Calculated properties

* hydroxylated (-111) surface of monoclinic HfO2 with 2.3 terminal and 2.3 bridging OH groups per nm², C atom (bonded to 2 H, N and C; one of 4 alike) of intact adsorbed SiH2(NEt2)2, 0.57 nm⁻² coverage: r²SCAN on r²SCAN+rVV10 geometries atoms-in-molecules (AIM) charge on C in the ground state 0.35 e, Bader charge of C with the core hole (hole charge included) -0.78 e, gain in QTAIM electron population of the adsorbate due to the core hole (exaggerates the charge transfer) 0.15, peak-to-peak variation of the initial-state carbon 1s shift among like atoms 0.57 eV
* hydroxylated hexagonal La2O3(0001), with 10.0 OH per nm², C atom (in C12H29N3Ta; bonded to 2 H, N and C; 4.0 Å above the adsorbate-free surface's top heavy atom) of the adsorbed product of the step O-H* + Ta(NtBu)(NEt2)3 → O-Ta(NtBu)(NEt2)2* + HNEt2, coverage 0.83 per nm²: r²SCAN on r²SCAN+rVV10 geometries (remark: one of several forms of this termination; the surface is metastable, as it has a lower form; the product may have lower forms) atoms-in-molecules (AIM) charge on C in the ground state 0.40 e
* bare Si(111), with adatoms and rest atoms (2×2), C atom (in CH3; bonded to 3 H, and to Si of the surface) of reacted AlMe2Cl (split into CH3AlCl (on Si) and CH3 (on Si)), 0.65 nm⁻² coverage: r²SCAN on r²SCAN+rVV10 geometries (remark: the real surface's full reconstruction is left out; other products may be lower) atoms-in-molecules (AIM) charge on C in the ground state -0.72 e, Bader charge of C with the core hole (hole charge included) -1.40 e, gain in QTAIM electron population of the adsorbate due to the core hole (exaggerates the charge transfer) 0.28
* bare C54-TiSi2(001), C atom (bonded to H and 2 C, and to Si of the surface) of intact adsorbed RuCp2, coverage 0.64 per nm²: r²SCAN on r²SCAN+rVV10 geometries (remark: the thin slab distorts; the surface is metastable, as it has a lower form; partly dissociated, with a bond stretched by over 18%; a bond of the surface opens) atoms-in-molecules (AIM) charge on C in the ground state -0.56 e, Bader charge of C with the core hole (hole charge included) -1.29 e, gain in QTAIM electron population of the adsorbate due to the core hole (exaggerates the charge transfer) 0.66
* amorphous SiO2 surface at a coverage of 4.1 Si-CH3 groups per nm², surface C atom (bonded to 3 H, and to N of the adsorbate; 0.5 Å above the adsorbate-free surface's top heavy atom) beside reacted NO (turned into CH3NO (with CH3 from the slab, on Si)), 0.69 nm⁻² coverage: r²SCAN on r²SCAN+rVV10 geometries (remark: one small patch, and a learned potential made the glass; other products may be lower) atoms-in-molecules (AIM) charge on C in the ground state 0.35 e, Bader charge of C with the core hole (hole charge included) -0.77 e
* hydroxyl-covered monoclinic ZrO2(-111) with a bridging OH density of 4.5 × 10¹⁴ cm⁻², C atom (bonded to 2 H, C and S) of intact adsorbed BuSH, 0.75 nm⁻² coverage: r²SCAN on r²SCAN+rVV10 geometries (remark: at best metastable, as a reacted form is lower; a bond of the surface opens) atoms-in-molecules (AIM) charge on C in the ground state -0.08 e, Bader charge of C with the core hole (hole charge included) -1.07 e, gain in QTAIM electron population of the adsorbate due to the core hole (exaggerates the charge transfer) 0.16
* bare W(110), C atom (in C5H5; bonded to H and 2 C, and to W of the surface; C-C 1.47 to 1.48 Å, C-surface W 2.36 Å; one of 2 alike) of the adsorbed product of the step CoCp2 → Co(C5H5)* + C5H5*, coverage 0.88 per nm²: r²SCAN on r²SCAN+rVV10 geometries (remark: the product may have lower forms) atoms-in-molecules (AIM) charge on C in the ground state -0.31 e, Bader charge of C with the core hole (hole charge included) -1.23 e, gain in QTAIM electron population of the adsorbate due to the core hole (exaggerates the charge transfer) 0.88, peak-to-peak variation of the initial-state carbon 1s shift among like atoms 0.24 eV
* hydroxylated bixbyite In2O3(111), with 3.4 bridging OH per nm², C atom (in C5HF6O2; bonded to 3 F and C; C-F 1.32 to 1.35 Å, C-C 1.55 Å) of reacted hexafluoroacetylacetone (enol) (split into C5HF6O2 (on In) and H (on O)), coverage 0.56 per nm²: r²SCAN on r²SCAN+rVV10 geometries (remark: other products may be lower) atoms-in-molecules (AIM) charge on C in the ground state 1.85 e